DFT results

crystal; space group; theory; result
FeO; I4/mmm; r2SCAN+U; calculated smallest direct gap 2.14 eV
ZrGe7; Pmma; DFT-r2SCAN; atomic volume 23.6 Å3/atom